First-principles data

- Cu2AsF (space group P-4m2): LDA+SOC density of states within about 0.2 eV of the Fermi level 0.236 states/eV per atom, mean Fermi velocity 6.869 10⁵ m/s
- Cd4P2Se (space group P-6m2): DFT (LDA) density of states within about 0.2 eV of the Fermi level 0.064 states/eV per atom
- ZrWMo2N4 (space group P-3m1), +1.2% (0001) biaxial strain: DFT (PBE) density of states within about 0.2 eV of the Fermi level 0.404 states/eV per atom, energy relative to the unstrained cell 5.343 meV/atom, mean in-plane stress, positive in tension 6.974 GPa
- CoCrS2I2, isolated sheet, at the lattice parameters of CoCrS2Br2: PBEsol+U density of states within about 0.2 eV of the Fermi level 0.273 states/eV per atom, spin polarisation near the Fermi level 68.54 %, largest spin moment on one atom 3.089 μB
- EuAl2Si2 (space group P-3m1): DFT (PBE) (remark: doubtful) density of states within about 0.2 eV of the Fermi level 0.644 states/eV per atom, spin polarisation near the Fermi level 77.11 %
- TiCd (space group R-3m): DFT (r2SCAN) density of states within about 0.2 eV of the Fermi level 0.810 states/eV per atom, mean Fermi velocity 2.951 10⁵ m/s, energy relative to the P4/nmm structure 179.7 meV/atom
- B2 NiTi (space group Pm-3m): DFT (PBEsol) density of states within about 0.2 eV of the Fermi level 1.387 states/eV per atom, mean Fermi velocity 3.398 10⁵ m/s
- fluorite-type AuAl2: DFT (PBEsol) density of states within about 0.2 eV of the Fermi level 0.301 states/eV per atom, mean Fermi velocity 10.96 10⁵ m/s, melting point 1208 K [measured: melting point 1060 °C (CaF2 type)]